DFT-PBEsol predicts that an Al-on-Pt substitution (Al_Pt) in PtNi3 (Cmmm) (site fraction 1/8) has a substitution energy E_sub of -1.53 eV.

DFT-HSE06 gives Hf2NbIr9 (P-3m1) a ΔHf of -0.90 eV atom⁻¹.

DFT-PBEsol gives a Ca-on-Y substitution (Ca_Y) in LaY2Ir7Cu2 (C2/m) (site fraction 1/6) a near-Fermi-level density of states (DOS, window half-width ≈ 0.4 eV) of 0.730 states/eV per atom.

DFT-r2SCAN gives a neutral O vacancy (next to 2 Bi) in Ba4FeBi3O12 (Im-3m) (40-atom cell) (remark: doubtful) a spin polarization around the Fermi energy of 9.58 % and a net μ_spin per cell of 8.36 μ_B.

DFT-PBEsol gives CsCaMnCl6 (C2) a frequency of the lowest Γ-point optical mode (negative values denote imaginary frequencies) of 29.65 cm^-1.

DFT-HSE06 predicts that the (010) surface of Sc2Zr2O7 (C2/m) (8.9 Å film) has an E_vac − E_CBM of 2.42 eV.

DFT-HSE06 gives the (100) surface of CaPdBi (Pnma) (7.4 Å film) a computed VBM–CBM gap of 0.00 eV.

DFT-r2SCAN predicts that a Mo3RuCo2Si3(11-20) slab (P3m1) (3.9-Å-thick slab) has a WF of 4.43 eV.